Calculated properties

Compound & Case & Theory & Remark & net number of Co atoms deposited per unit area per cycle at 400 °C [atoms/nm²] & net number of Si atoms deposited per unit area per cycle at 400 °C [atoms/nm²] \\
\hline
thermal ALD of CoSi$_{2}$ on Co/Si-terminated CoSi$_{2}$(110) from Co(iPr-amd)2, then SiH$_{3}$CH$_{3}$ & doses: 10 Pa for 2 s then 100 Pa for 10 s, with 5 s purges, iPr-amd: N,N'-diisopropylacetamidinate & a mean-field microkinetic model on rev-vdW-DF2 (worse than guessing on published processes) & this model missed its lab check; the precursor already loosens a ligand as it lands; the model has no sink for the precursor's carbon, so any that stays limits growth; no growth of CoSi2, with solid SiC favoured; that may be false, as this functional puts deposition too far uphill & 0.00 & 0.00 \\